At the vdW-DF-C09 level, a tungsten dopant on a vanadium site in tetragonal VIr₆Rh (P4/mmm, tetragonal) (1 out of 4) shows a density of states within about 0.4 eV of the Fermi level of 0.936 states/eV per atom. At the DFT (PBEsol) level, orthorhombic ordered Cs₀.₂₅Rb₀.₇₅AuO (Imm2, orthorhombic) shows a formation energy of -0.83 eV/atom. At the hybrid DFT (HSE06) level, a neutral phosphorus vacancy defect in rhombohedral BaSrPBr (R3m, rhombohedral) (periodic cell with 28 atoms) shows a computed widest gap near the Fermi level of 0.873 eV, a net spin moment of the cell of 1 μB and a largest spin moment on one atom of 0.017 μB. According to DFT (PBEsol), a tin dopant on a niobium site in rhombohedral CsNbCl₆ (R-3m, rhombohedral) (1 out of 4) has a substitution energy of 3.76 eV. According to rVV10, a sheet of CaTlI3 (P21/m) (1 layer) has an ionization energy of 5.98 eV. At the N12 level, the orthorhombic La₃Ni₂Si₃(010) surface (Cmcm, orthorhombic) (10.9 Å thick) shows a work function of 2.70 eV. At the DFT (LDA) level, the orthorhombic ordered Sn₀.₅Si₁.₅GeC(110) surface (Fmm2, orthorhombic) (4.9 Å thick) shows an electron affinity of 4.16 eV. According to DFT (PBEsol), a neutral yttrium vacancy defect (next to 3 As, 1 Ge and 2 S) in rhombohedral Y₈GeAs₄S₃ (R-3m, rhombohedral) (32-atom simulation cell, with respect to the elemental phases) has a formation energy of 4.49 eV. At the DFT (r2SCAN) level, hexagonal Zr₃RhPd₂Al₃ (P-62m, hexagonal) shows a formation energy of -0.84 eV/atom. According to hybrid DFT (HSE06), AuBi2Sb (R-3m) (remark: doubtful: it includes the strain energy of another functional's geometry) has a formation energy of 0.05 eV/atom. According to OFR2, tetragonal NbRu₅Si₄ (P4/mmm, tetragonal) (remark: doubtful: it includes the strain energy of another functional's geometry) has a formation energy of -0.55 eV/atom. According to hybrid DFT (HSE06), Rb4AuBr3 (Cmmm) has a computed widest gap near the Fermi level of 3.872 eV and a computed gap between filled and empty levels of 3.872 eV. At the DFT (PBEsol) level, a (100) film of LaCoNiAs2 (about 8 Å thick, with Ce for the outermost La) (remark: doubtful) shows a net magnetic moment of 0.03 μB/atom. According to hybrid DFT (HSE06), the hexagonal Pd₆Ge₂As(10-10) surface (P-62m, hexagonal) (17.8 Å thick) (remark: doubtful: it includes the strain energy of another functional's geometry) has a surface energy of 1.34 J/m2. According to SOGGA, monoclinic AlGe₂₇C₄ (Cm, monoclinic) has a density of states within about 0.4 eV of the Fermi level of 0.138 states/eV per atom. According to DFT (PBEsol), the neutral fluorine self-interstitial in rhombohedral RuGaF₆ (R-3, rhombohedral) (periodic cell with 32 atoms) has a net spin moment of the cell of 3 μB and a largest spin moment on one atom of 0.715 μB. According to hybrid DFT (HSE06), tetragonal ordered Al₀.₂₅Ga₀.₇₅P₀.₅As₀.₅ (I4/mmm, tetragonal) has a computed band gap of 0.00 eV. According to DFT (PBEsol), the hexagonal SrAgBi(11-20) surface (P6₃mc, hexagonal) (7.3 Å thick) has an ionization energy of 3.85 eV. At the DFT (PBEsol) level, neutral interstitial nitrogen in trigonal Y₃SeS₂ (P-3m1, trigonal) (periodic cell with 24 atoms) shows a density of states within about 0.4 eV of the Fermi level of 0.386 states/eV per atom. At the SevenNet-0 (machine-learned potential) level, the (11-20) surface of Pt2NiCuAl6 (P3m1) (4.1 Å film) shows a surface energy of 1.18 J/m2. According to DFT (PBEsol), the orthorhombic ordered Hf₀.₅ZrTi₀.₅N(010) surface (Amm2, orthorhombic) (7.6 Å thick) has a mean distance to the nearest neighbour of 2.148 Å, a distance between the film's outermost nuclei of 6.569 Å and a shortest distance between two atoms of 2.100 Å. At the WC level, tetragonal TaWMo (I4mm, tetragonal) shows a density of states within about 0.2 eV of the Fermi level of 0.398 states/eV per atom and a mean Fermi velocity of 7.841 10⁵ m/s. According to DFT (r2SCAN), orthorhombic Hf₆MnZn₅ (Immm, orthorhombic) has a density of states within about 0.4 eV of the Fermi level of 0.430 states/eV per atom. At the DFT (r2SCAN) level, orthorhombic Zr₂PtNi (Pmn2₁, orthorhombic) shows a density of states within about 0.4 eV of the Fermi level of 0.755 states/eV per atom, a shear modulus (Hill average) of 41.98 GPa, a Young's modulus (Hill average) of 115.9 GPa, a Poisson's ratio (Hill average) of 0.380, a longitudinal speed of sound in a polycrystal of 4.642 km/s and a transverse speed of sound in a polycrystal of 2.039 km/s. At the DFT (PBEsol) level, orthorhombic SrZnGa (Imm2, orthorhombic) shows a volume of 22.7 Å³/atom. At the PET-OMAD-S+D3(BJ) (machine-learned potential) level, an iodine dopant on a tellurium site (site 3 of 5) in monoclinic ordered Sb₂Se₀.₅Te₂.₅ (Cm, monoclinic) (1 out of 15) shows a substitution energy of -0.45 eV. At the DFT (PBEsol) level, the monoclinic Ta₂SnO₆(110) surface (C2/m, monoclinic) (10.6 Å thick) shows a surface energy of 0.59 J/m2. At the MS0 level, orthorhombic CeCrS₃ (Pnma, orthorhombic) shows a density of states within about 0.4 eV of the Fermi level of 0.275 states/eV per atom, a spin polarisation near the Fermi level of 83.26 % and a largest spin moment on one atom of 2.874 μB. At the DFT (PBEsol) level, hexagonal Mn₃Fe₂Ge₃ (P6₃/mcm, hexagonal) shows a density of states within about 0.4 eV of the Fermi level of 0.776 states/eV per atom, a spin polarisation near the Fermi level of -45.08 % and a largest spin moment on one atom of 2.908 μB. At the DFT (r2SCAN) level, neutral cobalt on the palladium site in rhombohedral Ti₄Co₃Pd (R-3m, rhombohedral) (periodic cell with 32 atoms) shows a density of states within about 0.4 eV of the Fermi level of 0.804 states/eV per atom, a spin polarisation near the Fermi level of 24.70 %, a net spin moment of the cell of 10.69 μB and a largest spin moment on one atom of 1.552 μB. According to TM, hexagonal Zr₂Si (P-62m, hexagonal) has a density of states within about 0.4 eV of the Fermi level of 0.747 states/eV per atom. According to DFT (PBEsol), orthorhombic ordered RbI₁.₇₅Cl₀.₂₅ (Amm2, orthorhombic) has a mean electronic relative permittivity of 4.510 and a long-wavelength refractive index (mean over directions) of 2.124.